Simulation summary

Q: What does OFR2 give for ScHf2B6 [P-31m]?
A: The 589 nm reflectivity is 43.66 %, the n(589 nm) is 3.889, the extinction coefficient at 589 nm is 1.927, the n(193 nm) is 1.978 and the extinction coefficient at 193 nm is 1.731.

Q: What does PBEsol give for ZrTi2Fe2Cu [I4mm]?
A: The 589 nm reflectivity is 55.98 %, the n(589 nm) is 3.636, the extinction coefficient at 589 nm is 3.398, the n(193 nm) is 0.922 and the extinction coefficient at 193 nm is 2.412.

Task: estimate the r2SCAN result for GaIn<sub>4</sub>BAs<sub>6</sub> [Pm, #6].
Answer: 589 nm reflectivity 37.24 %, n(589 nm) 3.859, extinction coefficient at 589 nm 0.992, n(193 nm) 1.273 and extinction coefficient at 193 nm 2.529

Q: What does LAK give for Ga<sub>2</sub>AuAgZrMg<sub>2</sub> [P2/m, #10]?
A: The 589 nm reflectivity is 44.03 %, the n(589 nm) is 3.114, the n(193 nm) is 0.932 and the extinction coefficient at 193 nm is 1.917.